PBEsol (partly with r2SCAN force constants) + T-matrix and Boltzmann transport gives As on O's site in wurtzite ZnO (P63mc) (neutral, 1 unpaired electron, 1e20 defects/cm³) (remark: the same calculation in r2SCAN missed its lab check; leaves out scattering by the defect's spin or reorientation; the longest shear waves are probably too slow; sensitive to a small gap between the defect's levels) a mean phonon relaxation rate due to defect scattering at 0.5 THz of 0.35 ns⁻¹ and a mean phonon relaxation rate due to defect scattering at 1 THz of 6.6 ns⁻¹.
HSE06 (partly with r2SCAN force constants) + T-matrix and Boltzmann transport gives a B atom occupying a Be lattice site in bromellite (BeO) (charge +1, no free-carrier scattering, 1e20 defects/cm³) (remark: the same calculation in r2SCAN missed its lab check on dopants that give free carriers; the defect's scattering is probably a little low) a mean phonon relaxation rate due to defect scattering at 3 THz of 0.036 ns⁻¹, a mean phonon relaxation rate due to defect scattering at 4 THz of 0.15 ns⁻¹, a mean phonon relaxation rate due to defect scattering at 6 THz of 1.1 ns⁻¹, a mean phonon relaxation rate due to defect scattering at 8 THz of 5.1 ns⁻¹, a mean phonon relaxation rate due to defect scattering at 12 THz of 41 ns⁻¹ and a mean phonon relaxation rate due to defect scattering at 16 THz of 82 ns⁻¹.
r2SCAN + T-matrix and Boltzmann transport gives a Sn atom occupying an Al lattice site in alpha-Al2O3 (R-3c) (charge +1, no free-carrier scattering, 1e20 defects/cm³) (remark: this method missed its lab check on dopants that give free carriers; the defect's scattering is probably a little low) a mean phonon relaxation rate due to defect scattering at 2 THz of 1.2 ns⁻¹, a mean phonon relaxation rate due to defect scattering at 3 THz of 9.6 ns⁻¹, a mean phonon relaxation rate due to defect scattering at 4 THz of 78 ns⁻¹, a mean phonon relaxation rate due to defect scattering at 6 THz of 180 ns⁻¹, a mean phonon relaxation rate due to defect scattering at 8 THz of 100 ns⁻¹ and a mean phonon relaxation rate due to defect scattering at 12 THz of 120 ns⁻¹.
r2SCAN + T-matrix and Boltzmann transport gives an Au atom occupying a C lattice site in 4H-SiC (4H polytype, hexagonal (h) C site, charge +3, no free-carrier scattering, 1e20 defects/cm³) (remark: this method missed its lab check on dopants that give free carriers; the defect's scattering is probably a little low) a mean phonon relaxation rate due to defect scattering at 2 THz of 73 ns⁻¹, a mean phonon relaxation rate due to defect scattering at 3 THz of 62 ns⁻¹, a mean phonon relaxation rate due to defect scattering at 4 THz of 25 ns⁻¹, a mean phonon relaxation rate due to defect scattering at 6 THz of 37 ns⁻¹, a mean phonon relaxation rate due to defect scattering at 8 THz of 110 ns⁻¹ and a mean phonon relaxation rate due to defect scattering at 12 THz of 140 ns⁻¹.
HSE06 (partly with r2SCAN force constants) + T-matrix and Boltzmann transport gives substitutional Te in Ge (charge +2, no free-carrier scattering, 1e20 defects/cm³) (remark: the same calculation in r2SCAN missed its lab check on dopants that give free carriers; from a small supercell, whose images affect the defect strongly) a mean phonon relaxation rate due to defect scattering at 0.5 THz of 0.017 ns⁻¹, a mean phonon relaxation rate due to defect scattering at 1 THz of 0.36 ns⁻¹, a mean phonon relaxation rate due to defect scattering at 1.5 THz of 3.7 ns⁻¹, a mean phonon relaxation rate due to defect scattering at 2 THz of 40 ns⁻¹, a mean phonon relaxation rate due to defect scattering at 3 THz of 23 ns⁻¹ and a mean phonon relaxation rate due to defect scattering at 4 THz of 15 ns⁻¹.
r2SCAN + T-matrix and Boltzmann transport predicts that a N interstitial in zinc blende BP (charge +1, no free-carrier scattering, 1e20 defects/cm³) (remark: this method missed its lab check on dopants that give free carriers) has a mean phonon relaxation rate due to defect scattering at 1.5 THz of 0.13 ns⁻¹, a mean phonon relaxation rate due to defect scattering at 2 THz of 0.44 ns⁻¹, a mean phonon relaxation rate due to defect scattering at 3 THz of 2.9 ns⁻¹, a mean phonon relaxation rate due to defect scattering at 4 THz of 15 ns⁻¹, a mean phonon relaxation rate due to defect scattering at 6 THz of 170 ns⁻¹ and a mean phonon relaxation rate due to defect scattering at 8 THz of 110 ns⁻¹.
PBEsol (partly with r2SCAN force constants) + T-matrix and Boltzmann transport gives a Ge atom occupying an Al lattice site in zinc blende AlP (F-43m) (charge +1, no free-carrier scattering, 1e20 defects/cm³) (remark: the same calculation in r2SCAN missed its lab check on dopants that give free carriers; the defect's scattering is probably a little low) a mean phonon relaxation rate due to defect scattering at 1 THz of 0.14 ns⁻¹, a mean phonon relaxation rate due to defect scattering at 1.5 THz of 0.85 ns⁻¹, a mean phonon relaxation rate due to defect scattering at 2 THz of 3.7 ns⁻¹, a mean phonon relaxation rate due to defect scattering at 3 THz of 45 ns⁻¹, a mean phonon relaxation rate due to defect scattering at 4 THz of 49 ns⁻¹ and a mean phonon relaxation rate due to defect scattering at 6 THz of 23 ns⁻¹.
PBEsol (partly with r2SCAN force constants) + T-matrix and Boltzmann transport predicts that a Nb atom occupying a Ge lattice site in zinc blende GeSi (F-43m) (ordered model, charge +1, Nb relaxed off the site, no free-carrier scattering, 1e20 defects/cm³) (remark: the same calculation in r2SCAN missed its lab check on dopants that give free carriers; from a small supercell, whose images affect the defect strongly; the real, disordered material conducts heat much less well) has a mean phonon relaxation rate due to defect scattering at 0.5 THz of 0.045 ns⁻¹, a mean phonon relaxation rate due to defect scattering at 1 THz of 0.79 ns⁻¹, a mean phonon relaxation rate due to defect scattering at 1.5 THz of 5.2 ns⁻¹, a mean phonon relaxation rate due to defect scattering at 2 THz of 43 ns⁻¹, a mean phonon relaxation rate due to defect scattering at 3 THz of 84 ns⁻¹ and a mean phonon relaxation rate due to defect scattering at 4 THz of 78 ns⁻¹.
PBEsol (partly with r2SCAN force constants) + T-matrix and Boltzmann transport predicts that a F atom occupying a N lattice site in InN (charge +2, no free-carrier scattering, 1e20 defects/cm³) (remark: the same calculation in r2SCAN missed its lab check on dopants that give free carriers; the defect's scattering is probably a little low; the host's gap nearly or wholly closes in this functional) has a mean phonon relaxation rate due to defect scattering at 0.5 THz of 0.016 ns⁻¹, a mean phonon relaxation rate due to defect scattering at 1 THz of 0.34 ns⁻¹, a mean phonon relaxation rate due to defect scattering at 1.5 THz of 3.0 ns⁻¹, a mean phonon relaxation rate due to defect scattering at 2 THz of 33 ns⁻¹, a mean phonon relaxation rate due to defect scattering at 3 THz of 54 ns⁻¹ and a mean phonon relaxation rate due to defect scattering at 4 THz of 41 ns⁻¹.
HSE06 (partly with r2SCAN force constants) + T-matrix and Boltzmann transport predicts that a B atom occupying a Ga lattice site in corundum-type Ga2O3 (neutral, B relaxed off the site, 1e20 defects/cm³) (remark: the same calculation in r2SCAN missed its lab check; the change in the bonds probably reaches beyond the atoms calculated) has a mean phonon relaxation rate due to defect scattering at 1.5 THz of 3.4 ns⁻¹, a mean phonon relaxation rate due to defect scattering at 2 THz of 13 ns⁻¹, a mean phonon relaxation rate due to defect scattering at 3 THz of 130 ns⁻¹, a mean phonon relaxation rate due to defect scattering at 4 THz of 120 ns⁻¹, a mean phonon relaxation rate due to defect scattering at 6 THz of 120 ns⁻¹ and a mean phonon relaxation rate due to defect scattering at 8 THz of 150 ns⁻¹.
r2SCAN + T-matrix and Boltzmann transport gives an As atom occupying a N lattice site in AlN (neutral, 1e20 defects/cm³) (remark: this method missed its lab check) a mean phonon relaxation rate due to defect scattering at 2 THz of 1.4 ns⁻¹, a mean phonon relaxation rate due to defect scattering at 3 THz of 20 ns⁻¹, a mean phonon relaxation rate due to defect scattering at 4 THz of 350 ns⁻¹, a mean phonon relaxation rate due to defect scattering at 6 THz of 100 ns⁻¹, a mean phonon relaxation rate due to defect scattering at 8 THz of 110 ns⁻¹ and a mean phonon relaxation rate due to defect scattering at 12 THz of 120 ns⁻¹.
r2SCAN + T-matrix and Boltzmann transport predicts that a Cu interstitial in GaAs (charge +1, no free-carrier scattering, 1e20 defects/cm³) (remark: this method missed its lab check on dopants that give free carriers; the defect's scattering is probably a little low; rough, as an atom is too loosely held to be harmonic) has a mean phonon relaxation rate due to defect scattering at 0.5 THz of 0.019 ns⁻¹, a mean phonon relaxation rate due to defect scattering at 1 THz of 18 ns⁻¹, a mean phonon relaxation rate due to defect scattering at 1.5 THz of 5.3 ns⁻¹, a mean phonon relaxation rate due to defect scattering at 2 THz of 40 ns⁻¹, a mean phonon relaxation rate due to defect scattering at 3 THz of 45 ns⁻¹ and a mean phonon relaxation rate due to defect scattering at 4 THz of 31 ns⁻¹.
PBEsol (partly with r2SCAN force constants) + T-matrix and Boltzmann transport predicts that a B atom occupying a Ga lattice site in GaSb (neutral, 1e20 defects/cm³) (remark: the same calculation in r2SCAN missed its lab check; the host's gap nearly or wholly closes in this functional) has a mean phonon relaxation rate due to defect scattering at 0.5 THz of 0.052 ns⁻¹, a mean phonon relaxation rate due to defect scattering at 1 THz of 1.5 ns⁻¹, a mean phonon relaxation rate due to defect scattering at 1.5 THz of 24 ns⁻¹, a mean phonon relaxation rate due to defect scattering at 2 THz of 63 ns⁻¹ and a mean phonon relaxation rate due to defect scattering at 3 THz of 7.4 ns⁻¹.
PBEsol (partly with r2SCAN force constants) + T-matrix and Boltzmann transport predicts that a Fe atom occupying an In lattice site in rhombohedral GaInZnO4 (R3m) (ordered model, charge +2, 3 unpaired electrons, no free-carrier scattering, 1e20 defects/cm³) (remark: the same calculation in r2SCAN missed its lab check on dopants that give free carriers; the defect's scattering is probably a little low; leaves out scattering by the defect's spin or reorientation; the change in the bonds probably reaches beyond the atoms calculated; the real, disordered material conducts heat much less well) has a mean phonon relaxation rate due to defect scattering at 0.5 THz of 0.068 ns⁻¹, a mean phonon relaxation rate due to defect scattering at 1 THz of 0.92 ns⁻¹, a mean phonon relaxation rate due to defect scattering at 1.5 THz of 4.7 ns⁻¹, a mean phonon relaxation rate due to defect scattering at 2 THz of 27 ns⁻¹, a mean phonon relaxation rate due to defect scattering at 3 THz of 50 ns⁻¹ and a mean phonon relaxation rate due to defect scattering at 4 THz of 92 ns⁻¹.
PBEsol (partly with r2SCAN force constants) + T-matrix and Boltzmann transport gives a Nb atom occupying a Mg lattice site in MgO (charge +3, no free-carrier scattering, 1e20 defects/cm³) (remark: the same calculation in r2SCAN missed its lab check on dopants that give free carriers; the defect's scattering is probably a little low) a mean phonon relaxation rate due to defect scattering at 2 THz of 1.6 ns⁻¹, a mean phonon relaxation rate due to defect scattering at 3 THz of 11 ns⁻¹, a mean phonon relaxation rate due to defect scattering at 4 THz of 100 ns⁻¹, a mean phonon relaxation rate due to defect scattering at 6 THz of 160 ns⁻¹, a mean phonon relaxation rate due to defect scattering at 8 THz of 170 ns⁻¹ and a mean phonon relaxation rate due to defect scattering at 12 THz of 240 ns⁻¹.
HSE06 (partly with r2SCAN force constants) + T-matrix and Boltzmann transport gives Sb on In's site in zinc-blende InP (F-43m) (charge +1, 1 unpaired electron, no free-carrier scattering, 1e20 defects/cm³) (remark: the same calculation in r2SCAN missed its lab check on dopants that give free carriers; the defect's scattering is probably a little low; leaves out scattering by the defect's spin or reorientation; from a small supercell, whose images affect the defect strongly) a mean phonon relaxation rate due to defect scattering at 0.5 THz of 0.38 ns⁻¹, a mean phonon relaxation rate due to defect scattering at 1 THz of 13 ns⁻¹, a mean phonon relaxation rate due to defect scattering at 1.5 THz of 130 ns⁻¹, a mean phonon relaxation rate due to defect scattering at 2 THz of 49 ns⁻¹ and a mean phonon relaxation rate due to defect scattering at 3 THz of 18 ns⁻¹.
PBEsol (partly with r2SCAN force constants) + T-matrix and Boltzmann transport predicts that a Ga atom occupying a Si lattice site in β-Si3N4 (P6_3/m) (charge -1, no free-carrier scattering, 1e20 defects/cm³) (remark: the same calculation in r2SCAN missed its lab check on dopants that give free carriers; the defect's scattering is probably a little low; this method makes the pure crystal's conductivity far too high) has a mean phonon relaxation rate due to defect scattering at 2 THz of 0.93 ns⁻¹, a mean phonon relaxation rate due to defect scattering at 3 THz of 12 ns⁻¹, a mean phonon relaxation rate due to defect scattering at 4 THz of 45 ns⁻¹, a mean phonon relaxation rate due to defect scattering at 6 THz of 170 ns⁻¹, a mean phonon relaxation rate due to defect scattering at 8 THz of 130 ns⁻¹ and a mean phonon relaxation rate due to defect scattering at 12 THz of 98 ns⁻¹.
HSE06 (partly with r2SCAN force constants) + T-matrix and Boltzmann transport predicts that an As atom occupying a Sb lattice site in AlSb (neutral, 1e20 defects/cm³) (remark: the same calculation in r2SCAN missed its lab check) has a mean phonon relaxation rate due to defect scattering at 0.5 THz of 0.011 ns⁻¹, a mean phonon relaxation rate due to defect scattering at 1 THz of 0.23 ns⁻¹, a mean phonon relaxation rate due to defect scattering at 1.5 THz of 2.0 ns⁻¹, a mean phonon relaxation rate due to defect scattering at 2 THz of 12 ns⁻¹ and a mean phonon relaxation rate due to defect scattering at 3 THz of 52 ns⁻¹.
r2SCAN + T-matrix and Boltzmann transport predicts that P on O's site in bixbyite In2O3 (Ia-3) (charge +5, P relaxed off the site, like an interstitial beside a vacancy, no free-carrier scattering, 1e20 defects/cm³) (remark: this method missed its lab check on dopants that give free carriers; the defect's scattering is probably a little low; rough, as an atom is too loosely held to be harmonic) has a mean phonon relaxation rate due to defect scattering at 0.5 THz of 8.6 ns⁻¹, a mean phonon relaxation rate due to defect scattering at 1 THz of 140 ns⁻¹, a mean phonon relaxation rate due to defect scattering at 1.5 THz of 180 ns⁻¹, a mean phonon relaxation rate due to defect scattering at 2 THz of 140 ns⁻¹, a mean phonon relaxation rate due to defect scattering at 3 THz of 200 ns⁻¹ and a mean phonon relaxation rate due to defect scattering at 4 THz of 170 ns⁻¹.
HSE06 (partly with r2SCAN force constants) + T-matrix and Boltzmann transport gives Ce on C's site in C (Fd-3m) (charge +2, no free-carrier scattering, 1e20 defects/cm³) (remark: the same calculation in r2SCAN missed its lab check on dopants that give free carriers; from a small supercell, whose images affect the defect strongly) a mean phonon relaxation rate due to defect scattering at 4 THz of 22 ns⁻¹, a mean phonon relaxation rate due to defect scattering at 6 THz of 310 ns⁻¹, a mean phonon relaxation rate due to defect scattering at 8 THz of 360 ns⁻¹, a mean phonon relaxation rate due to defect scattering at 12 THz of 79 ns⁻¹, a mean phonon relaxation rate due to defect scattering at 16 THz of 140 ns⁻¹ and a mean phonon relaxation rate due to defect scattering at 24 THz of 160 ns⁻¹.
PBEsol (partly with r2SCAN force constants) + T-matrix and Boltzmann transport gives a F atom occupying an As lattice site in AlAs (neutral, F relaxed off the site, like an interstitial beside a vacancy, 1e20 defects/cm³) (remark: the same calculation in r2SCAN missed its lab check) a mean phonon relaxation rate due to defect scattering at 0.5 THz of 0.082 ns⁻¹, a mean phonon relaxation rate due to defect scattering at 1 THz of 1.7 ns⁻¹, a mean phonon relaxation rate due to defect scattering at 1.5 THz of 18 ns⁻¹, a mean phonon relaxation rate due to defect scattering at 2 THz of 66 ns⁻¹, a mean phonon relaxation rate due to defect scattering at 3 THz of 97 ns⁻¹ and a mean phonon relaxation rate due to defect scattering at 4 THz of 91 ns⁻¹.
PBEsol (partly with r2SCAN force constants) + T-matrix and Boltzmann transport gives interstitial Li in wurtzite GaN (P63mc) (charge +1, no free-carrier scattering, 1e20 defects/cm³) (remark: the same calculation in r2SCAN missed its lab check on dopants that give free carriers; the defect's scattering is probably a little low) a mean phonon relaxation rate due to defect scattering at 1 THz of 0.023 ns⁻¹, a mean phonon relaxation rate due to defect scattering at 1.5 THz of 0.12 ns⁻¹, a mean phonon relaxation rate due to defect scattering at 2 THz of 0.42 ns⁻¹, a mean phonon relaxation rate due to defect scattering at 3 THz of 2.8 ns⁻¹, a mean phonon relaxation rate due to defect scattering at 4 THz of 22 ns⁻¹ and a mean phonon relaxation rate due to defect scattering at 6 THz of 56 ns⁻¹.
r2SCAN + T-matrix and Boltzmann transport gives substitutional Tl in Si (charge -1, no free-carrier scattering, 1e20 defects/cm³) (remark: this method missed its lab check on dopants that give free carriers) a mean phonon relaxation rate due to defect scattering at 1 THz of 2.1 ns⁻¹, a mean phonon relaxation rate due to defect scattering at 1.5 THz of 58 ns⁻¹, a mean phonon relaxation rate due to defect scattering at 2 THz of 540 ns⁻¹, a mean phonon relaxation rate due to defect scattering at 3 THz of 37 ns⁻¹, a mean phonon relaxation rate due to defect scattering at 4 THz of 82 ns⁻¹ and a mean phonon relaxation rate due to defect scattering at 6 THz of 100 ns⁻¹.
r2SCAN + T-matrix and Boltzmann transport gives a C atom occupying a B lattice site in cubic BAs (F-43m) (neutral, 1 unpaired electron, 1e20 defects/cm³) (remark: this method missed its lab check; leaves out scattering by the defect's spin or reorientation; rough, as its electronic state depends on the k-points; sensitive to a small gap between the defect's levels) a mean phonon relaxation rate due to defect scattering at 1.5 THz of 0.17 ns⁻¹, a mean phonon relaxation rate due to defect scattering at 2 THz of 0.57 ns⁻¹, a mean phonon relaxation rate due to defect scattering at 3 THz of 3.9 ns⁻¹, a mean phonon relaxation rate due to defect scattering at 4 THz of 21 ns⁻¹, a mean phonon relaxation rate due to defect scattering at 6 THz of 33 ns⁻¹ and a mean phonon relaxation rate due to defect scattering at 8 THz of 35 ns⁻¹.